Calculated properties

Calculations on a Si dangling bond (backed by two O and one Si) near the interface of SiO2 on Si(110) (1.4 Å into the amorphous SiO2 from interface 1, total charge 0, reaction: Si-H → bare Si + H in a nearby bond) with HISS (remark: one path at one site in one model; the bonds that change differ from those named; a lower spin state wasn't relaxed; the same calculation in HSE06 missed its lab check) yield a forward activation energy of 3.46 eV and an E_a,rev of 0.83 eV.
With RPBE, we obtain for a regular In-O bond near the interface of amorphous Al2O3 on amorphous In3GaZn2O8 (3.3 Å into the amorphous In3GaZn2O8 from interface 2, total charge 0, reaction: among the atoms of In-O + HF, a step that breaks Zn-O and O-H and forms Zn-O, Zn-O and O-H) (remark: one path at one site in one model; a more direct path may be much lower; not checked against measurements) a forward activation energy of 1.08 eV and an E_a,rev of 1.24 eV.
With hybrid DFT (HSE06), we obtain for regular network In-O bond near the interface of a-In₂O₃ with an a-HfO₂ overlayer (1.1 Å into the amorphous In2O3 from interface 2, total charge 0, reaction: In-O + H2 → In-H + H-O) (remark: one path at one site in one model; an end point may not be fully relaxed; not checked against measurements) a forward activation energy of 0.23 eV, an E_a,rev of 0.72 eV and an E_FS − E_IS of -0.49 eV.
Calculations on an Ga3≡N• dangling bond near the Si₃N₄/polar GaN interfaces (0.9 Å into the GaN from interface 2, the N face, (000-1), of GaN against Si3N4, total charge 0, reaction: N• + H2 → N-H + H) with RPBE (remark: one path at one site in one model; the released atom ends up bonded, not free; the start is hardly a minimum; no saddle lies above both ends; not checked against measurements) yield a forward activation energy of 0.00 eV.
With RPBE, we obtain for oxygen vacancy (V_O) close to the interface between amorphous HfO₂ and amorphous SiO₂ (1.2 Å into the amorphous HfO2 from interface 1, total charge 0, reaction: the O vacancy + H2 → 2 H on its cations) (remark: one path at one site in one model; the H2 is bound to the site; not checked against measurements) a forward activation energy of 0.13 eV, an E_a,rev of 1.77 eV and an E_FS − E_IS of -1.64 eV.
With hybrid DFT (HSE06), we obtain for regular O site near the interface between amorphous InGaZn₄O₇ and amorphous HfO₂ on top of it (2.7 Å into the amorphous InGaZn4O7 from interface 1, total charge +1, reaction: O-H → H on another O, sought towards the channel's middle) (remark: one path at one site in one model; not checked against measurements) a forward activation energy of 0.40 eV, an E_a,rev of 0.31 eV and an E_FS − E_IS of 0.08 eV.
Calculations on a near-interface Ge dangling-bond defect backed by one Ge and two Si at SiO₂ on relaxed Si₀.₇₅Ge₀.₂₅(001) (0.9 Å into the Si0.75Ge0.25 from interface 1, total charge 0, reaction: Ge• + H2 → Ge-H + H) with HISS (remark: one path at one site in one model; the released atom ends up bonded, not free; an end point may not be fully relaxed; the same calculation in HSE06 missed its lab check) yield a forward activation energy of 1.35 eV, an E_a,rev of 0.54 eV and an E_FS − E_IS of 0.81 eV.
Calculations on a regular Zr-O bond near the interface of amorphous ZrO2 on amorphous SiO2 (2.1 Å into the amorphous ZrO2 from interface 1, total charge 0, reaction: Zr-O + H2O → Zr-OH + H-O) with hybrid DFT (HSE06) (remark: one path at one site in one model; the bonds that change differ from those named; an end point may not be fully relaxed; may include a change elsewhere in the stack; more than one step, with one saddle converged; not checked against measurements) yield a forward activation energy of 1.93 eV.
Calculations on regular O site near the interface between amorphous InGa₃Zn₂O₈ and amorphous Al₂O₃ on top of it (5.1 Å into the amorphous Al2O3 from interface 2, total charge +1, reaction: O-H → H on another O, sought towards the channel's middle) with DFT (r2SCAN) (remark: one path at one site in one model; not checked against measurements) yield a forward activation energy of 0.47 eV, an E_a,rev of 1.78 eV and an E_FS − E_IS of -1.31 eV.
Calculations on a Si_3≡C• defect near the interface of SiO₂ on the polar faces of 4H-SiC (0.8 Å into the 4H-SiC from interface 2, the C face, (000-1), of 4H-SiC against SiO2, total charge 0, reaction: C• + H2 → C-H + H) with r2SCAN+rVV10 (remark: one path at one site in one model; the H2 is bound to the site; the released atom ends up bonded, not free; the start is hardly a minimum; the same calculation in HSE06 missed its lab check) yield a forward activation energy of 0.00 eV and an E_FS − E_IS of -0.90 eV.
With HISS, we obtain for Si dangling bond with two N and one O back bonds near the Si(001)/Si₄O₅N₂ interface (1.9 Å into the amorphous Si4O5N2 from interface 1, total charge 0, reaction: Si• + H2O → Si-OH + H) (remark: one path at one site in one model; an end point may not be fully relaxed; more than one step, with one saddle converged; the path dips below its start; not checked against measurements) a forward activation energy of 0.73 eV.
Calculations on a Ge dangling bond backed by two O and one Ge near the GeO₂/Ge(001) interface (model 2) (1.1 Å into the amorphous GeO2 from interface 1, total charge 0, reaction: Ge• + H2 → Ge-H + H) with r2SCAN+rVV10 (remark: one path at one site in one model; not checked against measurements) yield a forward activation energy of 1.32 eV.
Calculations on O-vacancy defect near the interface of an amorphous SiO₂ film on amorphous InGaZnO₄ (model #2) (1.8 Å into the amorphous SiO2 from interface 1, total charge 0, reaction: Si-Si + a free H atom → Si• + H-Si, or a bridge of H) with r2SCAN+rVV10 (remark: one path at one site in one model; may include a change elsewhere in the stack; not checked against measurements) yield a forward activation energy of 0.06 eV, an E_a,rev of 2.62 eV and an E_FS − E_IS of -2.55 eV.
With HISS, we obtain for a two-Si-backed N dangling-bond trap near the Si₃N₄-on-Si(001) interface (3.3 Å into the amorphous Si3N4 from interface 1, total charge 0, reaction: N-H + H′2 → N-H′ + HH′) (remark: one path at one site in one model; not checked against measurements) a forward activation energy of 3.23 eV, an E_a,rev of 3.49 eV and an E_FS − E_IS of -0.26 eV.
With DFT (r2SCAN), we obtain for a Si dangling bond back-bonded to three Si atoms near the HfO₂/Si(001) interface (0.6 Å into the Si from interface 1, the upper (001) face of Si against HfO2, total charge 0, reaction: Si-H → bare Si + H in a nearby bond) (remark: one path at one site in one model; the same calculation in HSE06 missed its lab check) a forward activation energy of 2.29 eV.
Calculations on regular O site near the interface between amorphous InGaZn₄O₇ and amorphous Al₂O₃ on top of it (1.4 Å into the amorphous InGaZn4O7 from interface 2, total charge +1, reaction: O-H → H on another O, sought towards the channel's middle) with DFT (r2SCAN) (remark: one path at one site in one model; not checked against measurements) yield a forward activation energy of 0.17 eV, an E_a,rev of 0.70 eV and an E_FS − E_IS of -0.52 eV.
With HISS, we obtain for regular O site near the interface between amorphous InGaZnO₄ and amorphous Al₂O₃ on top of it (3.9 Å into the amorphous InGaZnO4 from interface 2, total charge +1, reaction: O-H → H on another O, sought towards the channel's middle) (remark: one path at one site in one model; may include a change elsewhere in the stack; the reactants have a lower arrangement; not checked against measurements) a forward activation energy of 0.25 eV.
With r2SCAN+rVV10, we obtain for a Ge dangling bond back-bonded to three Ge atoms near the HfO₂/Ge(001) interface (0.7 Å into the Ge from interface 2, the lower (001) face of Ge against HfO2, total charge 0, reaction: Ge• + H2 → Ge-H + H) (remark: one path at one site in one model; the released atom ends up bonded, not free; an end point may not be fully relaxed; more than one step, with one saddle converged; not checked against measurements) a forward activation energy of 0.87 eV.
With HISS, we obtain for a Ge dangling bond back-bonded to three Ge atoms near the Al₂O₃/Ge(001) interface (0.7 Å into the Ge from interface 1, the upper (001) face of Ge against Al2O3, total charge +1, reaction: Ge-H → bare Ge + H in a nearby bond) (remark: one path at one site in one model; the bonds that change differ from those named; an end point may not be fully relaxed; more than one step, with one saddle converged; the path dips below its start; not checked against measurements) a forward activation energy of 0.53 eV.
Calculations on an O vacancy in the interfacial region of orthorhombic Hf₀.₅Zr₀.₅O₂(100) on amorphous SiO₂ (0.7 Å into the orthorhombic Hf0.5Zr0.5O2 from interface 1, total charge 0, reaction: the O vacancy + H2 → 2 H on its cations) with DFT (r2SCAN) (remark: one path at one site in one model; the start was held apart, and is no minimum; the H2 is bound to the site; a doubtful saddle; no saddle lies above both ends; more than one step, with one saddle converged; not checked against measurements) yield a forward activation energy of 0.00 eV.
With HISS, we obtain for regular O site near the interface between amorphous InGa₃Zn₂O₈ and amorphous HfO₂ on top of it (5.5 Å into the amorphous HfO2 from interface 2, total charge +1, reaction: O-H → H on another O, sought towards the channel's middle) (remark: one path at one site in one model; not checked against measurements) a forward activation energy of 0.01 eV, an E_a,rev of 0.76 eV and an E_FS − E_IS of -0.75 eV.
With hybrid DFT (HSE06), we obtain for a regular As-As bond near the interface of Al2O3 on As-terminated In0.5Ga0.5As(001) (1.2 Å into the In0.5Ga0.5As from interface 2, the lower As-terminated (001) face of In0.5Ga0.5As against Al2O3, total charge 0, reaction: As-As + H2O → As-OH + H-As) (remark: one path at one site in one model; an end point may not be fully relaxed; more than one step, with one saddle converged; the path dips below its start; not checked against measurements) a forward activation energy of 0.66 eV.
With DFT (r2SCAN), we obtain for an N-Si2 dangling bond near the polar Al₀.₂₅Ga₀.₇₅N/Si₃N₄ interfaces (5.2 Å into the amorphous Si3N4 from interface 1, the metal face, (0001), of Al0.25Ga0.75N against Si3N4, total charge +1, reaction: N-H + H on an anion → bare N + H2) (remark: one path at one site in one model; the bonds that change differ from those named; a lower spin state wasn't relaxed; not checked against measurements) a forward activation energy of 5.00 eV and an E_a,rev of 1.31 eV.
Calculations on V_O near the interface of an amorphous Al₂O₃ layer on bixbyite In₂O₃(001) (7.3 Å into the bixbyite In2O3 from interface 1, total charge +1, reaction: H in the O vacancy → the vacancy + H on a nearby anion) with DFT (r2SCAN) (remark: one path at one site in one model; not checked against measurements) yield a forward activation energy of 1.64 eV, an E_a,rev of 0.70 eV and an E_FS − E_IS of 0.94 eV.
With HISS, we obtain for an O vacancy near the interface of amorphous HfO₂ on single-layer MoS₂ (6.1 Å into the amorphous HfO2 from interface 1, total charge +1, reaction: H in the O vacancy → the vacancy + H on a nearby anion) (remark: one path at one site in one model; not checked against measurements) a forward activation energy of 3.03 eV, an E_a,rev of 0.36 eV and an E_FS − E_IS of 2.67 eV.
With RPBE, we obtain for an N dangling bond (backed by two Ga and one Al) near the interface of Al2O3 on Al0.25Ga0.75N(0001) (1.1 Å into the Al0.25Ga0.75N from interface 2, the N face, (000-1), of Al0.25Ga0.75N against Al2O3, total charge 0, reaction: N-H + H′2 → N-H′ + HH′) (remark: one path at one site in one model; not checked against measurements) a forward activation energy of 2.42 eV, an E_a,rev of 2.42 eV and an E_FS − E_IS of 0.00 eV.
Calculations on vacant O site near the boundary between Al₂O₃ and GaN(0001) (4.8 Å into the amorphous Al2O3 from interface 1, the Ga face, (0001), of GaN against Al2O3, total charge +1, reaction: H in the O vacancy → the vacancy + H on a nearby anion) with hybrid DFT (HSE06) (remark: one path at one site in one model; not checked against measurements) yield a forward activation energy of 2.03 eV, an E_a,rev of 1.28 eV and an E_FS − E_IS of 0.75 eV.
With RPBE, we obtain for a near-interface Ge dangling-bond defect backed by one Ge and two Si at SiO₂ on relaxed Si₀.₅Ge₀.₅(001) (1.4 Å into the Si0.5Ge0.5 from interface 1, total charge 0, reaction: Ge• + H2 → Ge-H + H) (remark: one path at one site in one model; the released atom ends up bonded, not free; the same calculation in HSE06 missed its lab check) a forward activation energy of 1.45 eV, an E_a,rev of 0.98 eV and an E_FS − E_IS of 0.47 eV.
Calculations on oxygen vacancy (V_O) close to the interface between amorphous HfO₂ and amorphous In₃GaZn₂O₈ (2.0 Å into the amorphous In3GaZn2O8 from interface 2, total charge +2, reaction: H in the O vacancy + H on a nearby anion → the vacancy + H2) with HISS (remark: one path at one site in one model; not checked against measurements) yield a forward activation energy of 1.36 eV, an E_a,rev of 0.29 eV and an E_FS − E_IS of 1.07 eV.
With LC-ωPBE, we obtain for a Si dangling bond (backed by two Si and one O) near the interface of HfO2/SiO2 on Si(001) (0.6 Å into the Si from interface 1, the upper (001) face of Si against SiO2, total charge 0, reaction: Si• + H2S → Si-SH + H) (remark: one path at one site in one model; the released atom ends up bonded, not free; more than one step, with one saddle converged; not checked against measurements) a forward activation energy of 0.37 eV and an E_a,rev of 1.48 eV.
With hybrid DFT (HSE06), we obtain for oxygen vacancy (V_O) close to the interface between amorphous La₂O₃ and amorphous SiO₂ (0.5 Å into the amorphous La2O3 from interface 1, total charge 0, reaction: the O vacancy + H2 → 2 H on its cations) (remark: one path at one site in one model; not checked against measurements) a forward activation energy of 0.18 eV, an E_a,rev of 1.03 eV and an E_FS − E_IS of -0.84 eV.
With DFT (r2SCAN), we obtain for an In dangling bond (backed by two As and two O) near the interface of Al2O3 on In-terminated InAs(001) (1.0 Å into the InAs from interface 1, the upper cation-terminated (001) face of InAs against Al2O3, total charge 0, reaction: In• + H2 → In-H + H) (remark: one path at one site in one model; the released atom ends up bonded, not free; may include a change elsewhere in the stack; a carrier stays in the bands, so the reacting atoms have another charge; not checked against measurements) a forward activation energy of 1.81 eV, an E_a,rev of 0.75 eV and an E_FS − E_IS of 1.06 eV.